Calculated properties

When the initial uptake of tricarbonyl(trimethylenemethane)ruthenium after the inhibitor benzenethiol (100 Pa; a layer with a one-molecule gap in each cell wherever it stays) on uncovered Ru(0001) compared with a SiOCH surrogate, methylated amorphous SiO₂ carrying 2.8 Si-bound CH₃ and 1.4 OH per nm² (p_precursor = 10 Pa) is calculated with transition-state theory on optB88-vdW//r2SCAN+rVV10 (no better than guessing on published processes) (remark: r2SCAN+rVV10 missed its lab check on sticking probabilities; first steps on ideal surfaces, not a film's selectivity; one patch of a glass that a learned potential made; the limits are for a further step that takes 1 s or no time; the slab may have a lower form; this approach missed its lab check on selectivity; uptake on Ru(0001) may be too high; uptake on SiOCH may be too low), the lower limit of log10 of the uptake rate on Ru(0001) over that on SiOCH (250 °C) is 7.5, the lower limit of log10 of the uptake rate on Ru(0001) over that on SiOCH (350 °C) is 7.0, the upper limit of log10 of the uptake rate on Ru(0001) over that on SiOCH (250 °C) is 9.1 and the upper limit of log10 of the uptake rate on Ru(0001) over that on SiOCH (350 °C) is 10.5.